Calculated properties

reaction AlI3* + CuCl* → AlClI3* + Cu* on Al/Cu-terminated η2-CuAl(001) (axes b < c < a) by optB88-vdW//rev-vdW-DF2 (remark: this method puts whole depositions too far uphill) => reaction energy (each species adsorbed separately) 0.22 eV
monoclinic hafnium oxide, Sr–Ta complex (SrHf–TaHf), charge 0, spin 1/2, about C1 symmetry, nucleus: Hf with 7 O at 1.97 to 2.41 Å, 2.09 Å from the atom with the most spin by PBEsol on HSE06 geometries => net spin on the atom (in its Voronoi cell) -0.009 electrons
the reaction SiCl4* → SiCl3* + Cl* on Si-terminated Mo3Si(110) precovered with 4.4 Cl per nm², 1.35 nm² cell by harmonic transition-state theory on optB88-vdW//rev-vdW-DF2 (remark: the same calculation in rev-vdW-DF2 missed its lab check on clean surfaces' barriers; any barrier to entering the layer is left out; DFT didn't follow the whole path) => log10 of the reaction probability per collision from the gas (300 °C, if the layer doesn't block it) -1.0
N diffusion into the stepped Ru(10-15) surface, the most weakly bound atom of an adsorbed layer of 4.9 N atoms/nm² (5 per cell), with the others left on the surface, from its most stable site up to 2.15 Å deep to that 2.15 to 4.3 Å deep by r2SCAN+rVV10 on rescaled rev-vdW-DF2 geometries (remark: not checked against measurements; not the effective barrier, as the route passes a lower minimum that would trap the atom) => energy of the saddle point relative to the starting site (without zero-point energy) 2.48 eV
trigonal Al3Ni2 in P-3m1, Ti solute, rich limits set by the pure elements or spontaneous vacancies, ignoring other compounds by DFT (r2SCAN) (remark: this method missed its lab check; this route is in doubt) => equilibrium activation energy of diffusion by Ni vacancies, from its most stable site (Ni-rich) 6.67 eV, equilibrium activation energy of diffusion by Al vacancies, from its most stable site (Ni-rich) 2.85 eV, equilibrium activation energy of diffusion by Ni vacancies, from its most stable site (Al-rich) 2.41 eV, equilibrium activation energy of diffusion by Al vacancies, from its most stable site (Al-rich) 3.92 eV
amorphous In-Zn-O with In:Zn = 2:1, O atom (neighbours In at 2.09 Å (which has 5 O), In at 2.16 Å (5 O), In at 2.23 Å (5 O), In at 2.25 Å (6 O); 2.48 Å from the defect) at an O vacancy holding one H (charge +1; as H on metal; the missing O was bonded to 3 In and 1 Zn; nearest metals Zn at 2.0 Å, In at 2.1 Å, In at 2.2 Å, In at 2.8 Å and In at 3.5 Å) by HSE06 ΔSCF on r2SCAN geometries (remark: not checked against measurements; a learned potential made the glass; without the cell's charged background, about 0.2 eV higher per unit of positive charge) => core-level O 1s binding-energy shift (relative to its element's mean in the defect-free film) 0.62 eV
cubic boron nitride in F-43m, C replacing N (CN), net spin 1 μB at charge 0 and 0 μB at charge -1 by HISS (remark: such values missed their lab check) => emission width at 0 K (electron capture at charge 0) 0.93 eV
short-circuited Pt(001)/PbTiO3(001)/Pt(001) capacitor with a tetragonal P4mm film, 17 cation planes thick, ending in PbO, fcc Pt strained to fit the film, abrupt single-domain model, with Ba in place of all the outermost cations at its top interface, polarized away from the top interface, at the interface that the polarization points toward by r2SCAN+rVV10 (remark: not checked against measurements) => distance from the film's outermost cations to the electrode's first plane 2.68 Å, buckling of the electrode's first plane 0.04 Å, Bader charge of the nearer half of the electrode -2.04 e/nm², mean Bader charge of the film's outermost O -1.16 e, greatest height of the film's O beyond its outermost cations -0.44 Å
W(110)-(2×1)-O with O in threefold hollows at half-monolayer coverage, band of the W-O stretch of O bonded to Hf and three W (the 3rd highest in wavenumber of 3 such; one mode per cell) at the reacting site after the step HfCl4 → HfCl3* + Cl*, 1.1 nm² cell by r2SCAN+rVV10 (remark: not checked against measurements; the product may have lower forms) => infrared intensity (per cell, field normal to the surface) 0.5 km/mol
ZrO2 with the monoclinic P21/c structure, Lu acceptors on 6.25% of the cation sublattice, O-site vacancies (1.56%) providing charge compensation, clamped to the polar phase's (001) plane at +2% biaxial strain, in its own lowest orientation, one quasi-random Zr30Lu2O63 cell by HSE06 on r2SCAN+rVV10 geometries (remark: not checked against measurements) => highest filled level relative to the polar Pca21 film's (aligned at the anions) 0.07 eV, lowest empty level relative to the polar Pca21 film's (aligned at the anions) 0.23 eV
α-alumina, Ta interstitial defect (Ta_{i}) by hybrid DFT (HSE06) (remark: a lower state may be missing; the guest may have taken a host atom's site; spin-orbit coupling matters here, and is left out; less sure for a partly filled d or f shell; an unsure finite-size correction; the host's gap may be too narrow; this method missed its lab check) => transition level above valence band (+5/+4) 3.13 eV
Ta2N in P-31m, Sb on Ta's site by PBEsol on r2SCAN geometries (remark: not checked against measurements) => solution energy (against bulk Sb and bulk Ta) 4.28 eV
amorphous In-Zn oxide (In:Zn = 1:5), Zn atom (bonded to 4 O; 3.32 Å from the defect) at interstitial H (charge -1; as H on metal; nearest metals Zn at 1.6 Å, Zn at 1.7 Å, Zn at 2.4 Å, Zn at 2.5 Å and In at 3.1 Å) by HSE06 on r2SCAN geometries (remark: such values missed their lab check; a learned potential made the glass; usually not the lowest form at this charge; the sign means little, as η is near 1) => quadrupole coupling C_Q of ⁶⁷Zn 26.0 MHz
zinc oxide, Cu–Li complex (Cu_{Zn}–Li_{i}), charge +1, C1 symmetry, local vibrational mode: the 2nd highest of 2, mostly of atoms other than the defect's Li, in a phonon gap by HSE06 at r2SCAN's lattice (remark: its lab check passed, but had no case like this) => harmonic wavenumber 319 cm-1
amorphous Ga-Zn-O with Ga:Zn = 1:1, Zn atom (neighbours O at 1.90, 1.95 and 2.05 Å; nearest metal Zn at 2.85 Å; 2.08 Å from the defect) with the most spin in its sphere at an O vacancy holding one H (charge 0; as H on metal; the missing O was bonded to 1 Ga and 2 Zn; nearest metals Ga at 1.7 Å, Zn at 2.0 Å, Zn at 2.1 Å, Ga at 2.9 Å and Zn at 3.3 Å) by HSE06 on r2SCAN geometries (remark: a learned potential made the glass; it may ionize in a larger cell; this form is never the stable one in HSE06) => net s spin on the atom (in its PAW sphere) 0.118 electrons, net p spin on the atom (in its PAW sphere) 0.072 electrons, net d spin on the atom (in its PAW sphere) -0.004 electrons
aqueous conversion of [Ti(NH2OH)(H2O)5]³⁺ (octahedral, doublet, ligand bound by 1 O on N, protonated at amine N) to [Ti(NH2OH)(H2O)6]³⁺ (capped trigonal prismatic, doublet, ligand bound by 1 O on N, protonated at amine N), balanced by liquid water; ligand, in any protonation state: hydroxylamine by r2SCAN-D4/SMD//B3LYP-D4 with no outer waters (remark: not checked against measurements) => standard Gibbs energy change at 25 °C 18.5 kJ/mol